DFT results

## Sc<sub>6</sub>BiSb<sub>5</sub> in #12
r2SCAN+rVV10 results
5s orbital population per Sb atom (occupied states): 1.6
barycentre of the filled part of the Sb 5s band referenced to the Fermi energy: -9.40 eV
5p orbital population per Sb atom (occupied states): 4.0
barycentre of the filled part of the Sb 5p band referenced to the Fermi energy: -2.56 eV

## La<sub>2</sub>Ir<sub>3</sub>PtSb<sub>4</sub> in #115
DFT-r2SCAN results
5d orbital population per La atom (occupied states): 2.2
barycentre of the filled part of the La 5d band referenced to the Fermi energy: -2.62 eV
4f orbital population per La atom (occupied states): 0.2
barycentre of the filled part of the La 4f band referenced to the Fermi energy: -1.82 eV
5d orbital population per Ir atom (occupied states): 8.2
barycentre of the filled part of the Ir 5d band referenced to the Fermi energy: -2.89 eV

## VW<sub>2</sub> in #139
DFT-r2SCAN results
3d orbital population per V atom (occupied states): 3.9
barycentre of the filled part of the V 3d band referenced to the Fermi energy: -1.71 eV
5d orbital population per W atom (occupied states): 5.0
barycentre of the filled part of the W 5d band referenced to the Fermi energy: -2.48 eV

## La<sub>3</sub>Ir<sub>3</sub>Ga in #63
DFT-r2SCAN results
4s orbital population per Ga atom (occupied states): 1.2
barycentre of the filled part of the Ga 4s band referenced to the Fermi energy: -7.06 eV
4p orbital population per Ga atom (occupied states): 2.0
barycentre of the filled part of the Ga 4p band referenced to the Fermi energy: -3.27 eV

## Ti<sub>3</sub>FeAl<sub>3</sub>Si<sub>2</sub> in #189
DFT-r2SCAN results
3d orbital population per Ti atom (occupied states): 3.0
barycentre of the filled part of the Ti 3d band referenced to the Fermi energy: -2.05 eV
3d orbital population per Fe atom (occupied states): 7.1
barycentre of the filled part of the Fe 3d band referenced to the Fermi energy: -2.03 eV
3p orbital population per Al atom (occupied states): 2.3
barycentre of the filled part of the Al 3p band referenced to the Fermi energy: -4.23 eV

## Sc<sub>5</sub>Pd<sub>6</sub>Ga in #71
DFT-r2SCAN results
3d orbital population per Sc atom (occupied states): 1.7
barycentre of the filled part of the Sc 3d band referenced to the Fermi energy: -2.58 eV
4d orbital population per Pd atom (occupied states): 9.3
barycentre of the filled part of the Pd 4d band referenced to the Fermi energy: -3.69 eV
4s orbital population per Ga atom (occupied states): 1.3
barycentre of the filled part of the Ga 4s band referenced to the Fermi energy: -6.66 eV

## YRuRhSn in #216
DFT-r2SCAN results
5s orbital population per Sn atom (occupied states): 1.2
barycentre of the filled part of the Sn 5s band referenced to the Fermi energy: -8.51 eV
5p orbital population per Sn atom (occupied states): 2.6
barycentre of the filled part of the Sn 5p band referenced to the Fermi energy: -3.84 eV

## TlAgSeCl<sub>6</sub> in #149
r2SCAN+rVV10 results
3p orbital population per Cl atom (occupied states): 5.3
centre of gravity of the occupied Cl 3p states with respect to the top of the valence band: -2.63 eV

## CoMnCr<sub>2</sub>O<sub>6</sub> in #146
r2SCAN+U results
3d orbital population per Co atom (occupied states): 7.2
centre of gravity of the occupied Co 3d states with respect to the top of the valence band: -2.82 eV
3d orbital population per Mn atom (occupied states): 4.8
centre of gravity of the occupied Mn 3d states with respect to the top of the valence band: -4.54 eV
3d orbital population per Cr atom (occupied states): 4.1
centre of gravity of the occupied Cr 3d states with respect to the top of the valence band: -2.41 eV

## Sc<sub>3</sub>Ga<sub>3</sub>Si in #44
DFT-r2SCAN results
3p orbital population per Si atom (occupied states): 3.1
barycentre of the filled part of the Si 3p band referenced to the Fermi energy: -3.59 eV

## Sr6PoSe5 in C2/m
r2SCAN+rVV10 results
6p orbital population per Po atom (occupied states): 5.5
centre of gravity of the occupied Po 6p states with respect to the top of the valence band: -0.88 eV
4p orbital population per Se atom (occupied states): 5.5
centre of gravity of the occupied Se 4p states with respect to the top of the valence band: -1.48 eV

## Sr<sub>5</sub>Al<sub>2</sub>Si<sub>2</sub>N<sub>8</sub> in #60
DFT-r2SCAN results
3p orbital population per Al atom (occupied states): 1.0
centre of gravity of the occupied Al 3p states with respect to the top of the valence band: -3.06 eV
3p orbital population per Si atom (occupied states): 1.1
centre of gravity of the occupied Si 3p states with respect to the top of the valence band: -3.98 eV
2p orbital population per N atom (occupied states): 4.6
centre of gravity of the occupied N 2p states with respect to the top of the valence band: -2.20 eV